Computed values

crystal, space group, case, method, average outward relaxation of the first-neighbor shell around the defect [Å], largest displacement magnitude among host-lattice atoms [Å]
AuMg2, "Pnma, No. 62", "neutral antisite Mg on the Au sublattice, 24-atom supercell", r2SCAN meta-GGA, 0.117, 0.429
Co5Ga6, "C2/m, No. 12", "neutral vacant Ga site (12-fold site), 33-atom supercell", DFT (PBEsol), -0.031, 0.154